Computed values

## Ir4Rh5Ni (P4/mmm), -1.5% [001] uniaxial strain
MACE-MPA-0 (machine-learned potential) results
energy relative to the unstrained cell: 3.182 meV/atom
uniaxial stress, positive in tension: -4.899 GPa

## Ga5PAs4 (Imm2), -1.5% biaxial strain in the (001) plane
GFN1-xTB (tight binding) results
energy relative to the unstrained cell: 3.094 meV/atom
mean in-plane stress, positive in tension: -1.418 GPa

## Ag2CdGeSe3Te (Cm), +0.5% uniaxial strain along [100]
SOGGA results
energy relative to the unstrained cell: 0.084 meV/atom
uniaxial stress, positive in tension: 0.218 GPa

## ordered PtS1.6Se0.4 (P-3m1), +2% [1-100] uniaxial strain
rev-vdW-DF2 results
energy relative to the unstrained cell: 3.405 meV/atom
uniaxial stress, positive in tension: 2.992 GPa

## Ag8In3 (C2/m), +1.2% [100]/[010] shear strain
MACE-MPA-0 (machine-learned potential) results
energy relative to the unstrained cell: 0.255 meV/atom
shear stress: 0.356 GPa

## Cs3RbOI2 (Immm), biaxially strained by +1% in the (001) plane
r2SCAN results
energy relative to the unstrained cell: 0.626 meV/atom
mean in-plane stress, positive in tension: 0.251 GPa

## Cr3Co (Pm-3n), -0.8% uniaxial strain along [001]
MEAM (force field) results
energy relative to the unstrained cell: 0.932 meV/atom
uniaxial stress, positive in tension: -3.087 GPa

## Co2PdSiO4 (Fmm2), -1.5% biaxial strain in the (001) plane
MACE-MPA-0 (machine-learned potential) results
energy relative to the unstrained cell: 2.103 meV/atom
mean in-plane stress, positive in tension: -1.806 GPa